First-principles data

At the r²SCAN+rVV10 level, As2 K4 Mn1 S8 (P2/c) shows a T$_{CW}$ of -19 K. At the HSE06 level, Br2 I4 Pu1 Tl2 (C2/m) shows a calculated bandgap energy of 1.38 eV. According to r²SCAN, Cs3AgCd2F9 (P-3m1) has an average Bader volume of Cs of 31.4 Å^3, an average Bader volume of Ag of 14.9 Å^3, an average Bader volume of Cd of 13.8 Å^3 and an average Bader volume of F of 14.5 Å^3. At the r²SCAN level, Ba1 Ca2 In1 Rh1 (P4/mmm) shows a λ$_{dip}$ (reflectance) of 390 nm and a R$_{min}$ at the reflectivity dip of 35 %.